DFT results

Within r²SCAN-D4//ωB97X-D3(BJ), gaseous GeCpMe3 (name: (cyclopentadienyl)trimethylgermane) (remark: not checked against measurements) is found to have a vertical ionization potential of 7.86 eV and an ionization energy (adiabatic) of 7.43 eV.
a single In adatom on freestanding graphene with a trivacancy (V3) (at its adsorption site) was studied in r²SCAN+rVV10 (remark: this method missed its lab check), where its distance from the sheet's mid-plane equals 1.91 Å.
Within RPBE//rev-vdW-DF2, AlBr* → Al* + Br* on W(110) (remark: this method puts whole depositions too far uphill) is found to have a reaction energy E_rxn, non-interacting separate adsorbates of 0.06 eV.
Within one-shot HSE06 on r²SCAN+rVV10 orbitals and geometries, an isolated slab with 8 metal-atom layers built from bulk ferroelectric Pca21 ZrO2 in the (011) orientation (bulk P ∥ c, 1×2 cell, 3 × [F⁻(ads) on the +P face, substitutional F_O on the −P face] per 76 Å² cell) (remark: this method missed its lab check; it may have no barrier to the lower form; only metastable; the k-mesh can miss a band edge) is found to have a bulk-based ionization potential (IP) of the positive polar face of 8.21 eV and an ionisation energy I from bulk Ev at the surface with negative bound charge of 7.78 eV.
The vacancy-vacancy pair (V_{Si}–V_{C}) in 4H-SiC (4H polytype, charge -3, spin 1/2, on the hexagonal site of C and the quasi-cubic site of Si, about Cs symmetry, nucleus: Si with 3 C at 1.90 to 1.95 Å, 3.06 Å from the atom with the most spin, mean of 2 alike) was studied in HSE, where its atomic spin population (Voronoi partitioning) equals 0.099 electrons, its s-orbital spin population in the atom's PAW sphere equals 0.006 electrons, its spin-up minus spin-down p occupation in the atom's PAW sphere equals 0.021 electrons and its integrated d spin density inside the atomic PAW sphere equals 0.011 electrons.
lutetium-doped wurtzite GaN (16.7% of cation sites) ((0001) thin film, +2% epitaxial strain, one Ga40Lu8N48 SQS supercell, lowest unconstrained path found for ferroelectric switching of 48 f.u.) was studied in HSE06 on r²SCAN+rVV10 geometries (remark: not checked against measurements), where its energy barrier for polarization reversal equals 81.8 meV per formula unit.
a single La impurity atom in glassy SiO2 with 1 OH group to 6 Si (for q = 0, averaged over cells with only the lowest-energy site of each counted) was studied in HSE06 on r²SCAN geometries (remark: not checked against measurements; the glass is a bond-switching model), where its solution energy (atomic La reference) equals -4.93 eV.
Bis(cyclopentadienyl)ruthenium adsorbed on amorphous Si3N4 with 4.3×10¹⁴ cm⁻² NH2 and 4.3×10¹⁴ cm⁻² NH (A = 1.16 nm² per cell) was studied in optB88-vdW//r²SCAN+rVV10 (remark: not checked against measurements; one patch of a glass that a learned potential made; the slab has a lower form), where its molecular adsorption energy (negative if bound) equals -0.90 eV.